Task: estimate the DFT-r2SCAN result for rhenium substituting for aluminum in cubic GaAl3P4 (space group P-43m, no. 215) (ordered alloy).
Answer: nearest-neighbor Re-P distance (charge state +2) 2.32 Å, Re off-site displacement, q = +2 0.01 Å, nearest-neighbor Re-P distance (charge state +1) 2.32 Å, Re off-site displacement, q = +1 0.01 Å, nearest-neighbor Re-P distance (charge state 0) 2.32 Å and Re off-site displacement, q = 0 0.01 Å

Task: estimate the r²SCAN+rVV10 result for a shorted capacitor of wurtzite GaN (0001) between N-ended VN(111) electrodes (8 cation planes thick, rock-salt VN strained to fit the film, abrupt single-domain model, at the interface that the polarization points away from) (remark: not checked against measurements; an electrode reconstructed).
Answer: surface density of contacts between the film's Ga and the electrode's V 14.7 per nm², shortest Ga(film)–V(electrode) distance 2.86 Å and mean contact distance between the film's gallium and the electrode's vanadium atoms 3.04 Å

Task: estimate the DFT-PBEsol result for Ni migration by the interstitial mechanism in wurtzite BeO (space group P63mc) (path: the lowest for long-range travel within one plane, charge 0) (remark: a rival form or path lies close; not checked against measurements).
Answer: migration volume (positive if pressure raises the barrier) 0.1 Å³, strain derivative of the migration barrier for biaxial strain in the (001) plane (tensile positive) -19 meV/%, lowest (signed) strain coefficient of the migration energy among orientations, under uniaxial tension along [100] -54 meV/% and (∂E_m/∂ε)_max over orientations, uniaxial stress along [100], tension positive 74 meV/%

Task: estimate the LDA on r²SCAN+rVV10 geometries result for a shorted FeCAP made of (001)-oriented Pca21 Hf0.5Zr0.5O2 and Ag(110) electrodes (monodomain ordered-alloy ferroelectric 8 cation layers thick, fcc Ag constrained to its in-plane lattice, abrupt interfaces, polarization with respect to Fm-3m fluorite) (remark: not checked against measurements; the electrode is strained by up to 6.8%; an electrode reconstructed).
Answer: electric field across the film thickness (negative when opposing the polarisation) -2.9 MV/cm

Task: estimate the DFT-r2SCAN result for interstitially incorporated Ru in amorphous GeSe (total cell charge -1, mean over cells of the lowest-energy site) (remark: this method missed its lab check; a learned potential made the glass; charge or spin leaves the guest in some cells; an electronic state is unsure).
Answer: distance from Ru to its nearest neighbor 2.38 Å

Task: estimate the r²SCAN on HSE06 geometries result for N on O's site next to Si on Hf's site in HfSiO4 (space group I41/amd) (charge 0, spin 1/2, about Cs symmetry, nucleus: Hf with 7 O at 2.11 to 2.25 Å and 1 N at 2.41 Å, 2.41 Å from the atom with the most spin) (remark: the isotropic part lacks core polarization).
Answer: isotropic component of the ¹⁷⁷Hf hyperfine tensor -13.7 MHz and ¹⁷⁷Hf dipolar HFC A_dip (A∥ = A_iso + 2A_dip) -0.68 MHz

Task: estimate the r²SCAN with a full core hole result for an O atom (of a hydroxyl; neighbours Ga at 1.88 Å (which has 4 O), In at 2.24 Å (6 O), Zn at 2.25 Å (5 O); H at 1.001 Å; 1.0 Å from the defect) at interstitial H (charge +1; as a hydroxyl; nearest metals Ga at 2.3 Å, Ga at 2.7 Å, Zn at 2.7 Å, In at 2.8 Å and Zn at 3.0 Å) in non-crystalline InGaZnO4 formed by cooling at 270 kelvin per picosecond (broadening width 1 eV, energies corrected to reproduce the experimental peak in ZnO) (remark: not checked against measurements; a learned potential made the glass).
Answer: O K-edge absorption intensity at the top of peak 1 of 3 (as a cross section) 0.94 Mb, O K-edge XAS peak cross-section (peak 2 of 3) 1.64 Mb and O K-edge XAS peak height (absolute cross section, 3rd of 3 peaks) 0.83 Mb

Q: What does r²SCAN+rVV10 give for a slab model of the tetragonal ZrO2 (101) surface (P42/nmc, free-standing, 6 cation layers) (indices based on a 3.6 × 3.6 × 5.2 Å unit cell, no adsorbates, 1 Be_Zr + 1 V_O per 45 Å² cell, dopants at the slab center) (remark: not checked against measurements; the doped film is only metastable)?
A: The E_sol per Be (wurtzite BeO → monoclinic ZrO2) is 2.735 eV per Be and the absolute difference in vacuum-level step between the doped and undoped films is 0.29 eV.

Task: estimate the DFT-r2SCAN result for an In atom (neighbours O at 2.08, 2.13, 2.16 and 2.20 Å; H at 1.99 Å; nearest metal Ga at 3.04 Å; 1.99 Å from the defect) at an O vacancy holding one H (charge +1; as H on metal; the missing O was bonded to 4 In; nearest metals In at 2.1 Å, In at 2.1 Å, In at 2.4 Å, In at 2.5 Å and Ga at 3.4 Å) in non-crystalline In-Ga oxide of metal composition In:Ga = 2:1 (remark: not checked against measurements; a learned potential made the glass; without the cell's charged background, about 0.2 eV higher per unit of positive charge; with the core hole its sign may differ).
Answer: initial-state contribution to the In 1s binding energy shift from the average over In atoms in the defect-free film 0.61 eV and defect-induced initial-state shift in the In 1s binding energy of the same atom 0.46 eV

Q: What does DD-PBE0 on HSE06 geometries give for a complex of yttrium substituting for aluminum and hafnium substituting for aluminum in wurtzite aluminium nitride (charge -1, spin 1, about Cs symmetry, nucleus: Al with 4 N at 1.82 to 1.90 Å, 5.47 Å from the atom with the most spin, mean of 2 alike) (remark: the sign means little, as η is near 1)?
A: The ²⁷Al quadrupolar coupling constant is -4.37 MHz.

Task: estimate the LAK on r²SCAN geometries result for an O atom (bonded to 4 In; 3.45 Å from the defect) at an O vacancy (charge 0; the missing O was bonded to 3 In; nearest metals In at 1.6 Å, In at 2.2 Å, In at 2.6 Å, In at 2.8 Å and Ga at 3.0 Å) in non-crystalline In-Ga oxide of metal composition In:Ga = 3:1 (remark: such values missed their lab check; a learned potential made the glass).
Answer: oxygen-17 quadrupolar coupling C_Q -1.16 MHz

Task: estimate the transition-state theory on r²SCAN+rVV10 result for one N2 molecule in Hf2Si2O5N2 in non-crystalline form (remark: not checked against measurements; a learned potential made the glass; for the intact gas, which may also react with the glass; uncertain by an order of magnitude or more; a real film may be far more permeable; in some cells the barrier is only a lower bound for its path, or the gas is partly an ion, which semilocal DFT favours).
Answer: base-10 logarithm of the dilute-gas permeability P in mol/(m s Pa) at 25 °C, median across 5 cells -61.6, base-10 logarithm of the dilute-gas permeability P in mol/(m s Pa) at 200 °C, median across 5 cells -44.7, base-10 logarithm of the dilute-gas permeability P in mol/(m s Pa) at 400 °C, median across 5 cells -36.1 and base-10 logarithm of the dilute-gas permeability P in mol/(m s Pa) at 900 °C, median across 5 cells -27.2